Simulation summary

compound	space group	case	theory	remark	result	experiment
(1 0 3)-oriented Li2CuO2 surface	No. 71	-	DFT-r2SCAN	-	specific surface energy 0.85 J/m2	-
(1 1 2)-oriented TlAsO4 surface	No. 88	-	r²SCAN+rVV10	-	specific surface energy 1.02 J/m2	-
TiV2C2	No. 71	-	DFT-r2SCAN	-	atomic volume 11.1 Å³/atom	-
CdZnSeS	R3m	-	derived from AMSET without the carriers' screening of phonons (r²SCAN's bands fitted to HSE06's, with spin-orbit coupling), and from the phonons' Boltzmann equation (r²SCAN+rVV10)	-	ZT_max (p-type, T = 600 K, κ_ph scaled from 300 K) 0.13	-
GeSi3O8	No. 154	-	DFT-r2SCAN	without LO-TO splitting	ω_max(Γ) 1170 cm^-1	-
Fe2Al2Sb2O9	No. 55	-	r²SCAN+U	-	E_f -2.17 eV atom⁻¹	-
chalcopyrite ZnGeAs2	No. 122	-	DFT-HSE06	-	calculated smallest direct gap 1.04 eV; calculated E_g^SOC 0.95 eV	band gap 1.16 eV (thermal gap, extrapolated to 0 K, conductivity), band gap 1.15 eV (chalcopyrite, at Γ)
Fe3Pd8	No. 12	-	phonons alone in PBEsol, with the spins held in order, at 300 K	-	phonon-limited electron mean free path at room temperature 56.0 nm; phonon-limited electrical resistivity at room temperature 4.21 micro-ohm cm	-
Sc4Se3S2	C2/m	-	DFT-r2SCAN	-	G 45 GPa; E 110 GPa	-
Ca6ZrO8	Fm-3m	temperature: 300	Boltzmann equation in PBEsol	-	PBEsol-BTE ⟨κ_lat⟩ at room temperature 6.69 W/m·K; lattice thermal conductivity along the least conductive direction at room temperature (BTE, PBEsol) 6.69 W/m·K; κ_L,max/κ_L,min at room temperature from the PBEsol phonon BTE 1.00; PBEsol-BTE average phonon linewidth normalized by frequency at room temperature 2.22 %; ratio of off-diagonal to total phonon thermal conductivity at room temperature in a PBEsol BTE calculation 6.41 %	-
Sc2GeSe	No. 141	temperature: 300	r²SCAN+rVV10	without scattering by electrons; metallic, and in good metals electrons carry most of the heat; the lattice part leaves out scattering by electrons, so may be too high	highest principal lattice thermal conductivity (LTC) at room temperature from an r2SCAN phonon BTE calculation 30.70 W/m·K; directionally averaged lattice thermal conductivity κ_l at room temperature for a monoisotopic composition (Peierls–Boltzmann equation, r2SCAN) 30.69 W/m·K; lattice thermal conductivity along the a axis at room temperature from the Boltzmann transport equation with r2SCAN 30.70 W/m·K; r2SCAN lattice thermal conductivity κ_L in the b direction at room temperature from the phonon Boltzmann equation 30.70 W/m·K; r2SCAN BTE lattice thermal conductivity along c at room temperature 20.82 W/m·K	-
NaNd5Se8	No. 82	-	r²SCAN+rVV10	-	density 6.46 g/cm3; energy above the lowest-energy combination of other phases -2 meV per atom	-